{"compound": "Ge", "system": "complex formed by a substitutional sulfur impurity and a substitutional aluminum impurity, lowest formation energy configuration for each q", "method": "DD-r²SCAN", "algebraically smallest eigenvalue of Pij, the elastic dipole tensor, in the -1 charge state with EF at the valence-band edge (positive if the crystal expands) [eV]": -3.6, "intermediate principal value of the elastic dipole tensor (positive = expansive) for charge state -1, Fermi level at the VBM [eV]": -1.9, "largest principal elastic dipole component, q = -1, Fermi level referenced to and set at the VBM (positive sign for lattice dilation) [eV]": 10.7}
{"compound": "α-quartz SiO2", "system": "complex formed by a zirconium dopant on a silicon site and a carbon dopant on an oxygen site, lowest formation energy configuration for each q", "method": "HSE06", "remark": "depends on the cell's size; not checked against measurements", "algebraically smallest eigenvalue of Pij, the elastic dipole tensor, in the +2 charge state with EF at the valence-band edge (positive if the crystal expands) [eV]": -17.6, "intermediate principal value of the elastic dipole tensor (positive = expansive) for charge state +2, Fermi level at the VBM [eV]": 2.6, "largest principal elastic dipole component, q = +2, Fermi level referenced to and set at the VBM (positive sign for lattice dilation) [eV]": 16.2}
{"compound": "3C-SiC", "system": "complex formed by a carbon-on-silicon antisite defect and a boron dopant on a silicon site, lowest formation energy configuration for each q", "method": "DD-r²SCAN", "remark": "not checked against measurements", "algebraically smallest eigenvalue of Pij, the elastic dipole tensor, in the +1 charge state with EF at the valence-band edge (positive if the crystal expands) [eV]": -24.7, "intermediate principal value of the elastic dipole tensor (positive = expansive) for charge state +1, Fermi level at the VBM [eV]": -21.9, "largest principal elastic dipole component, q = +1, Fermi level referenced to and set at the VBM (positive sign for lattice dilation) [eV]": -8.0}
{"compound": "cubic Y2O3", "space_group": "Ia-3", "system": "Ti on Y's site, in its lowest form at each charge", "method": "DD-r²SCAN", "remark": "the supercell may bias an open shell's anisotropy; not checked against measurements", "algebraically smallest eigenvalue of Pij, the elastic dipole tensor, in the -1 charge state with EF at the valence-band edge (positive if the crystal expands) [eV]": -3.6, "intermediate principal value of the elastic dipole tensor (positive = expansive) for charge state -1, Fermi level at the VBM [eV]": -3.6, "largest principal elastic dipole component, q = -1, Fermi level referenced to and set at the VBM (positive sign for lattice dilation) [eV]": -1.8}
{"compound": "HfSiO4", "space_group": "I4_1/amd", "system": "complex formed by an yttrium dopant on a hafnium site and a boron dopant on a silicon site, lowest formation energy configuration for each q", "method": "DD-r²SCAN", "remark": "the supercell may bias an open shell's anisotropy; not checked against measurements", "algebraically smallest eigenvalue of Pij, the elastic dipole tensor, in the -1 charge state with EF at the valence-band edge (positive if the crystal expands) [eV]": 3.6, "intermediate principal value of the elastic dipole tensor (positive = expansive) for charge state -1, Fermi level at the VBM [eV]": 4.5, "largest principal elastic dipole component, q = -1, Fermi level referenced to and set at the VBM (positive sign for lattice dilation) [eV]": 4.7}
{"compound": "beta-Ga2O3", "system": "complex formed by a zinc dopant on a gallium site and a hafnium dopant on a gallium site, lowest formation energy configuration for each q", "method": "DD-r²SCAN", "remark": "the supercell may bias an open shell's anisotropy; not checked against measurements", "algebraically smallest eigenvalue of Pij, the elastic dipole tensor, in the +1 charge state with EF at the valence-band edge (positive if the crystal expands) [eV]": 12.3, "intermediate principal value of the elastic dipole tensor (positive = expansive) for charge state +1, Fermi level at the VBM [eV]": 15.2, "largest principal elastic dipole component, q = +1, Fermi level referenced to and set at the VBM (positive sign for lattice dilation) [eV]": 15.7}
{"compound": "monoclinic ZrO2", "space_group": "P2_1/c", "system": "complex formed by an oxygen monovacancy and a strontium dopant on a zirconium site, lowest formation energy configuration for each q", "method": "HSE06", "remark": "not checked against measurements", "algebraically smallest eigenvalue of Pij, the elastic dipole tensor, in the -2 charge state with EF at the valence-band edge (positive if the crystal expands) [eV]": 4.8, "intermediate principal value of the elastic dipole tensor (positive = expansive) for charge state -2, Fermi level at the VBM [eV]": 13.2, "largest principal elastic dipole component, q = -2, Fermi level referenced to and set at the VBM (positive sign for lattice dilation) [eV]": 21.6}
{"compound": "GaN", "system": "complex formed by a cadmium dopant on a gallium site and an arsenic dopant on a nitrogen site, lowest formation energy configuration for each q", "method": "r2SCAN", "remark": "not checked against measurements", "algebraically smallest eigenvalue of Pij, the elastic dipole tensor, in the +1 charge state with EF at the valence-band edge (positive if the crystal expands) [eV]": 16.0, "intermediate principal value of the elastic dipole tensor (positive = expansive) for charge state +1, Fermi level at the VBM [eV]": 35.9, "largest principal elastic dipole component, q = +1, Fermi level referenced to and set at the VBM (positive sign for lattice dilation) [eV]": 35.9}
{"compound": "sapphire (Al2O3)", "system": "complex formed by a zirconium dopant on an aluminum site and a lanthanum dopant on an aluminum site, lowest formation energy configuration for each q", "method": "DD-r²SCAN", "remark": "the supercell may bias an open shell's anisotropy; not checked against measurements", "algebraically smallest eigenvalue of Pij, the elastic dipole tensor, in the -1 charge state with EF at the valence-band edge (positive if the crystal expands) [eV]": 40.6, "intermediate principal value of the elastic dipole tensor (positive = expansive) for charge state -1, Fermi level at the VBM [eV]": 62.8, "largest principal elastic dipole component, q = -1, Fermi level referenced to and set at the VBM (positive sign for lattice dilation) [eV]": 73.6}
{"compound": "ZnO", "system": "complex formed by a sodium dopant on a zinc site and an indium dopant on a zinc site, lowest formation energy configuration for each q", "method": "DD-r²SCAN", "remark": "not checked against measurements", "lowest principal elastic dipole moment at charge 0 (positive sign: defect expands the lattice) [eV]": 8.9, "P2 (q = 0), elastic dipole tensor eigenvalue with P1 ≤ P2 ≤ P3 (positive for expansion) [eV]": 12.2, "largest principal value of the elastic dipole tensor in charge state 0 (positive for lattice expansion) [eV]": 12.4}
{"compound": "InP", "system": "complex formed by a phosphorus monovacancy and a silicon dopant on an indium site, lowest formation energy configuration for each q", "method": "HSE06", "remark": "the pair may not be bound", "algebraically smallest eigenvalue of Pij, the elastic dipole tensor, in the +2 charge state with EF at the valence-band edge (positive if the crystal expands) [eV]": -2.3, "intermediate principal value of the elastic dipole tensor (positive = expansive) for charge state +2, Fermi level at the VBM [eV]": -2.3, "largest principal elastic dipole component, q = +2, Fermi level referenced to and set at the VBM (positive sign for lattice dilation) [eV]": 1.9}
{"compound": "cubic diamond (C)", "system": "complex formed by a substitutional nitrogen impurity and a substitutional germanium impurity, lowest formation energy configuration for each q", "method": "DD-r²SCAN", "algebraically smallest eigenvalue of Pij, the elastic dipole tensor, in the -1 charge state with EF at the valence-band edge (positive if the crystal expands) [eV]": 16.3, "intermediate principal value of the elastic dipole tensor (positive = expansive) for charge state -1, Fermi level at the VBM [eV]": 31.7, "largest principal elastic dipole component, q = -1, Fermi level referenced to and set at the VBM (positive sign for lattice dilation) [eV]": 65.5}